First-principles data

With r2SCAN+rVV10//rev-vdW-DF2, we obtain for COH* dissociation to CO* and H* on NiSi(010) with mixed Ni/Si termination (indexed with b < a < c) (remark: the same calculation in rev-vdW-DF2 missed its lab check) a forward activation barrier from the adsorbed reactant of 0.48 eV.

Calculations on the gas-phase reaction SiH3(OAc) → SiH3 + OAc with ωB97M-V//PBE0-D3(BJ) (remark: not checked against measurements) yield a DH_298 (bond dissociation enthalpy) of 485.2 kJ/mol, a Gibbs free energy change of the reaction at 298 K and 1 bar of 434 kJ/mol, a Gibbs free energy change of the reaction at 500 K and 1 bar of 399 kJ/mol and a Gibbs free energy change of the reaction at 700 K and 1 bar of 364 kJ/mol.

Calculations on F on O's site next to F on O's site in alpha-quartz SiO2 (P3221) (charge -1, spin 1/2, about C1 symmetry, nucleus: Si with 3 O at 1.65 to 1.68 Å and 1 Si at 2.35 Å, 2.35 Å from the atom with the most spin) with DFT-HSE06 (remark: this charge is never the stable one) yield a spin density integrated over the atom's Voronoi cell of 0.237 electrons, a s contribution to the site's PAW-sphere spin magnetisation of 0.056 electrons, a site-projected net spin of p character (PAW sphere) of 0.055 electrons and a d contribution to the site's PAW-sphere spin magnetisation of 0.010 electrons.

With r2SCAN ΔSCF on r2SCAN+rVV10 geometries, we obtain for a surface Mo atom (bonded to H and 10 Mo, and to 2 C and Ru of the adsorbate; 0.3 Å above the adsorbate-free surface's top heavy atom) beside intact adsorbed RuCpEt(CO)2 on pristine Mo(110) (coverage 0.89 per nm²) (remark: its lab check passed, but had no case like this) a Mo 3d5/2 BE (vs. EF, one-point calibration to experiment) of 228.13 eV, a Mo 3d5/2 binding energy shift relative to the substrate peak of 0.24 eV, an initial-state Mo 3d5/2 chemical shift referenced to the substrate signal of 0.38 eV and a final-state contribution to the Mo 3d5/2 core-level shift relative to the substrate peak of -0.14 eV.

With HSE06 (relaxed in HSE06), we obtain for molecular O2 trapped interstitially in an amorphous In/Ga/Zn oxide, In:Ga:Zn = 2:1:2 (mean over sites beside voids, Fermi level at the conduction band minimum, against O2 gas) (remark: a learned potential made the glass; not checked against measurements, and a related check on crystals missed; without dispersion) a defect formation energy, q = 0 of 1.17 eV, a defect formation energy, q = -1 of 0.54 eV and a defect formation energy, q = -2 of 0.28 eV.

With B2GP-PLYP-D3(BJ)//ωB97X-D3(BJ), we obtain for gaseous SeMe(NHMe) (name: methyl(methylamido)selenium) (remark: not checked against measurements) an ionisation energy (vertical) of 8.45 eV and an adiabatic ionization potential of 7.46 eV.

With transition-state theory on HSE06-D3(BJ)//r2SCAN+rVV10, we obtain for HfCl4 adsorbed on a full inhibitor layer of pyridine (bound by pyridine + H* → C5H6N*; 1.4 per nm²) on amorphous TiO2 with 4.1 OH per nm² (1.46 nm² cell, gas at 10 Pa) (remark: not checked against measurements; one patch of a glass that a learned potential made; the reference layer relaxed to a lower form; with estimated vibrations) a log10 of the fractional coverage of physisorbed or chemisorbed intact molecules in equilibrium with the gas at 250 °C, not counting reactions of 0.0.

With PBEsol ΔSCF on HSE06 geometries, we obtain for a Si atom (bonded to 2 Si at 2.34 to 2.35 Å and 2 Ge at 2.38 to 2.39 Å; 6.7 Å into the Si0.75Ge0.25 from the interface) in a stack of Si0.75Ge0.25(110)/SiO2 heterostructure with the Si0.75Ge0.25 epitaxially strained to Si (remark: atoms' shifts narrowly missed their lab check; one small model of the interface; the frozen core made Si's shifts 12% too large in test molecules) an EB − ⟨EB⟩ for Si 2p (average taken inside the Si0.75Ge0.25) of 0.04 eV, an initial-state contribution to the Si 2p core-level shift relative to the mean line inside the Si0.75Ge0.25 of 0.05 eV and an electronic relaxation contribution to the Si 2p BE shift from the average over interior silicon atoms of the Si0.75Ge0.25 of -0.01 eV.

With r2SCAN-D4//PBE0-D3(BJ), we obtain for the gas-phase reaction W(OH)5 → W(OH)4 + OH (remark: not checked against measurements) a DH_298 (bond dissociation enthalpy) of 405.4 kJ/mol.

With ωB97X-D3(BJ), we obtain for gaseous i-C3F7CN (name: heptafluoroisobutyronitrile) a smallest carbon-fluorine bond distance of 1.328 Å, a longest C–F bond length of 1.364 Å, a shortest carbon–carbon bond length of 1.475 Å, a longest bond distance R(C–C) of 1.559 Å and a carbon–nitrogen bond length of 1.146 Å.

Calculations on antipolar ZrO2 (orthorhombic, Pbca, No. 61) with site occupancies of 3.12% Ga (cation) and 1.56% F (anion) (stress-free, one quasi-random Zr31GaO63F cell) with DFT-r2SCAN (remark: not checked against measurements) yield an energy above the polar orthorhombic phase (Pca2_1) of -3.4 meV per formula unit.

With DD-PBE0 on HSE06 geometries, we obtain for the Mo interstitial (Mo(i)) in elemental silicon (charge +1, spin 1/2, about C3v symmetry, nucleus: Si with 4 Si at 2.35 to 2.36 Å, 4.5 Å from the atom with the most spin, mean of 6 alike) (remark: sensitive to the k-mesh) a spin density integrated over the atom's Voronoi cell of 0.003 electrons.

With rev-vdW-DF2, we obtain for an ordered monolayer of the alkyne C8H6 (R-C≡CH → RCC* + ½ H2, R = phenyl) on pristine Ru(0001) (4.54 molecules per nm², 2 per cell) a mean molecule–substrate bond count of 6 per molecule and a mean C_ads–Ru_surf bond length of 2.17 Å.

Calculations on gaseous IrCp(N2) (name: (cyclopentadienyl)(dinitrogen)iridium) with ωB97X-D3(BJ) yield a vibrational zero-point energy of 2.520 eV.

Calculations on the fluorine-on-oxygen substitutional defect in amorphous indium-gallium-zinc oxide (In:Ga:Zn molar ratio of 1:3:6) (at an O site originally bonded to Ga at 1.79 Å, Zn at 1.90 Å, Zn at 2.00 Å, Fermi level at the conduction band minimum, against ½F2 and ½O2) with DFT-r2SCAN (remark: a learned potential made the glass; not checked against measurements; one site in one model; in a larger cell the conduction band may take its electrons) yield a defect formation energy, q = -1 of 0.70 eV.

Calculations on a bilayer of α-In2Se3 (fourfold side down) on α-In2Se3 (fourfold side up) sliding from AcBbA BcCaB to AcBbA CaAbC stacking (at -2% biaxial strain, sites lettered from the bottom, anions in capitals) with rev-vdW-DF2 (remark: the same calculation in r2SCAN+rVV10 missed its lab check; a layer's own planes slip at some shifts, so it may keep its form only by symmetry; sensitive to the choice of valence shells) yield a shear soliton width (Frenkel-Kontorova model) of 3.63 nm.

Calculations on C on O's site with added H (charge +3; 1.8 Å into the amorphous InGaZn4O7 from the interface; nearest its centre are C at 0.6 Å, H at 0.6 Å and O at 1.5 Å) in a stack of amorphous Al2O3 film on amorphous InGaZn4O7 with PBEsol on HSE06 geometries (remark: atoms' shifts narrowly missed their lab check; one small model of the interface; includes a wider rearrangement of the stack; a lower structure may be missing) yield an initial-state O 1s binding energy shift due to the defect, for a single atom 3.1 Å from the defect centre of 1.09 eV, an initial-state Zn 2p binding energy shift due to the defect, for a single atom 3.2 Å from the defect centre of 1.15 eV, an initial-state O 1s binding energy shift due to the defect, for a single atom 3.2 Å from the defect centre of 0.30 eV, an initial-state contribution to the defect-induced O 1s binding-energy shift ΔEB of an individual atom 3.4 Å from the defect center (algebraically lower of 2 distinct shifts at that distance) of 0.26 eV, a defect-induced ΔEB(O 1s) (initial state, one atom 3.4 Å from the defect center, higher of 2 distinct values there) of 0.75 eV and a change in O 1s binding energy on introducing the defect (initial-state model, single-atom value, 3rd highest among 3 kinds of site 3.5 Å from the defect centre) of 0.25 eV.

Calculations on an N atom (bonded to 2 C, and to Al of the surface) of intact adsorbed pyridine on amorphous Al2O3 with 7.2 OH per nm² (coverage 0.90 per nm²) with r2SCAN on r2SCAN+rVV10 geometries (remark: one small patch, and a learned potential made the glass; the surface is metastable, as it has a lower form) yield a ground-state Bader charge of N of -1.43 e, a Bader charge on core-ionised N, counting the hole's positive charge of -1.25 e and an increase in the adsorbate's Bader electron population with the core hole (an overestimate of the charge transfer) of 0.10.

With DFT-r2SCAN, we obtain for vacancy-compensated Cd-doped Pca2₁ Hf0.5Zr0.5O2, Cd on 3.12% of cation sites and vacancies on 1.56% of O sites (stress-free, one quasi-random Zr16Hf15CdO63 cell, uniform polarization reversal through the tetragonal structure) (remark: not checked against measurements) an energy barrier to polarisation reversal, ΔEb of 49.2 meV per formula unit, a reaction energy of polarization switching, E_final − E_initial, without dopant rearrangement of 12.1 meV per formula unit and a spontaneous polarization Ps (half the switched charge along c) of 47.9 μC/cm2.

Calculations on scission of surface-bound CCHCHCCHC into surface-bound CCHCHC and CHC on Rh(111) predosed with N to 4.0 atoms/nm² (1.01 nm² cell) with rev-vdW-DF2 (remark: this method missed its lab check on clean surfaces' barriers; the layer rearranges into a higher form than its reference, and a lower one may exist) yield a forward activation barrier from the adsorbed reactant of 1.58 eV.

With r2SCAN + T-matrix and Boltzmann transport, we obtain for Cl substituting for C (Cl(C)) in 4H-carborundum (4H polytype, hexagonal (h) C site, charge +3, no free-carrier scattering, 1e20 defects/cm³) (remark: this method missed its lab check on dopants that give free carriers; the defect's scattering is probably a little low) a mean defect-induced phonon scattering rate at 2 THz of 0.19 ns⁻¹, a mean defect-induced phonon scattering rate at 3 THz of 1.1 ns⁻¹, a mean defect-induced phonon scattering rate at 4 THz of 4.3 ns⁻¹, a mean defect-induced phonon scattering rate at 6 THz of 83 ns⁻¹, a mean defect-induced phonon scattering rate at 8 THz of 160 ns⁻¹ and a mean defect-induced phonon scattering rate at 12 THz of 95 ns⁻¹.

Calculations on an O atom (bonded to 2 In, 1 Ga and 1 Zn; 2.86 Å from the defect) at interstitial H (charge -1; as H on metal; nearest metals In at 1.9 Å, In at 2.0 Å, Ga at 2.7 Å, Ga at 2.8 Å and Zn at 3.0 Å) in InGaZnO4 quenched into the amorphous state at 3 K ps⁻¹ with LAK on r2SCAN geometries (remark: such values missed their lab check; a learned potential made the glass; usually not the lowest form at this charge) yield a C_Q(¹⁷O) of 1.73 MHz.

With harmonic transition-state theory on optB88-vdW//rev-vdW-DF2, we obtain for cleavage of fluorine from surface-bound SiF3, with SiF2 and F both staying adsorbed, on TaSi2(10-12) terminated by silicon (remark: the same calculation in rev-vdW-DF2 missed its lab check on barriers) a log10(k1/s⁻¹), forward step, T = 200 °C of 8.8, a log10(k1/s⁻¹), forward step, T = 300 °C of 9.6 and a log10(k1/s⁻¹), forward step, T = 400 °C of 10.3.

Calculations on one CH4 molecule in amorphous Si-O-C network in which 9% of the atoms are C and none are H (model stoichiometry Si42C10O64) (at one cell's bottleneck, in a ring of 12 Si, 1 C and 11 O atoms, centred 2.7 Å from the nearest atom of the undisturbed glass, closest contact H to O 2.16 Å) with transition-state theory on r2SCAN+rVV10 (remark: not checked against measurements; the glass is a bond-switching model; may hold only below about 10^5 Pa; uncertain by an order of magnitude or more; a real film may be far more permeable) yield a log10 permeability coefficient (mol m⁻¹ s⁻¹ Pa⁻¹) for that cell at 25 °C, dilute gas of -15.6.